## HgAsO3 (P-31m)
r2SCAN results
unsigned quadrupole coupling constant (QCC) of O: 7.72 MHz
highest zero-field quadrupole resonance frequency of the O nuclei: 2.19 MHz

## Sr4BiAsO (I4mm)
r2SCAN+rVV10 results
unsigned quadrupole coupling constant (QCC) of As: 23.6 MHz
highest zero-field quadrupole resonance frequency of the As nuclei: 11.8 MHz
electric field gradient (EFG) Vzz at oxygen nuclei: 2.48 ×10²¹ V/m²
η of the EFG at O: 0.00
unsigned quadrupole coupling constant (QCC) of O: 1.54 MHz
highest zero-field quadrupole resonance frequency of the O nuclei: 0.461 MHz

## NiZnSn (P4/nmm)
r2SCAN results
unsigned quadrupole coupling constant (QCC) of Zn: 3.90 MHz
highest zero-field quadrupole resonance frequency of the Zn nuclei: 1.17 MHz
electric field gradient (EFG) Vzz at tin nuclei: -10.1 ×10²¹ V/m²
η of the EFG at Sn: 0.01

## MgNiSi2 (Cmcm)
r2SCAN results
unsigned quadrupole coupling constant (QCC) of Ni: 1.43 MHz
highest zero-field quadrupole resonance frequency of the Ni nuclei: 0.748 MHz
electric field gradient (EFG) Vzz at silicon nuclei: 2.77 ×10²¹ V/m²
η of the EFG at Si: 0.02